DFT results

LiCu3O2 (R-3m, #166) (at a pressure of 2.5 GPa) was studied in GGA-PBEsol, where its electron effective mass equals 1.19 m_0. Within GGA-PBE, ScInAlN3 (C2/m, #12) (remark: doubtful) is found to have an electron effective mass of 0.54 m_0. Within GGA-PBE, ordered Zn0.5Cd0.25Hg0.25S (P-42m, #111) is found to have an electron effective mass of 0.11 m_0. ordered Ba0.5Sr0.5Zr0.5Ti0.5O3 (Pmm2, #25) (uniaxial strain ∥ [001]: -0.75%) was studied in GGA-PBE, where its electron effective mass equals 0.66 m_0.